post-reaction complex of the gas-phase protolysis Pt(CH$_2$CHCH$_2$)$_2$ + CH$_3$CH$_2$OH → Pt(CH$_2$CHCH$_2$)(CH$_3$CH$_2$O) + CH$_3$CHCH$_2$, multiplicity: singlet; r2SCAN-D4//ωB97X-D3(BJ) (remark: not checked against measurements); ΔH(298 K) relative to separated reactants -26.4 kJ mol⁻¹
reactant complex (RC) for RhCl(PF3)2 + (CH3)3CNH2 → Rh((CH3)3CNH)(PF3)2 + HCl (protolysis, gas phase), total electron spin 0; r2SCAN-D4//ωB97X-D3(BJ) (remark: not checked against measurements); ΔH(298 K) relative to separated reactants -166.6 kJ mol⁻¹
product complex for the gas-phase ligand-exchange reaction MoCl$_5$ + In(CH$_3$)$_3$ → Mo(CH$_3$)Cl$_4$ + In(CH$_3$)$_2$Cl, spin-1/2 state; PW6B95-D3(BJ)//ωB97X-D3(BJ) (remark: not checked against measurements); ΔH(298 K) relative to separated reactants -160.2 kJ mol⁻¹
reactant complex of the gas-phase ligand exchange Ir(CH2CHCHCH2)Cp + AlCl3 → Ir(CH2CHCHCH2)Cl + AlCpCl2, multiplicity: singlet; PBE0-D3(BJ)//ωB97X-D3(BJ) (remark: not checked against measurements); ΔH(298 K) relative to separated reactants -136.1 kJ mol⁻¹
reactant complex of the gas-phase protolysis Sc(MeCp)3 + HCOOH → Sc(HCOO)(MeCp)2 + MeCpH, singlet; MeCpH: 1-methylcyclopentadiene; r2SCAN-D4//ωB97X-D3(BJ) (remark: not checked against measurements); ΔH(298 K) relative to separated reactants -71.4 kJ mol⁻¹
product complex of the gas-phase protonolysis IrF$_6$ + CH$_3$C(O)OH → Ir(CH$_3$C(O)O)F$_5$ + HF, on the quartet potential energy surface; PW6B95-D3(BJ)//ωB97X-D3(BJ) (remark: not checked against measurements; strong spin-orbit coupling is left out); ΔH(298 K) relative to separated reactants -5.3 kJ mol⁻¹
reactant complex of the gas-phase abstraction Mo(PhMe)2 + H → Mo(cyclo[C(CH2)CHCHCHCHCH])(PhMe) + H2, spin-1/2 state; ωB97M-V//ωB97X-D3(BJ) (remark: not checked against measurements); ΔH(298 K) relative to separated reactants 0.1 kJ mol⁻¹
the reactant complex of the gas-phase insertion NiCl2 + SiHCl → Ni(SiHCl2)Cl, triplet; r2SCAN-D4//ωB97X-D3(BJ) (remark: not checked against measurements); ΔH(298 K) relative to separated reactants -119.7 kJ mol⁻¹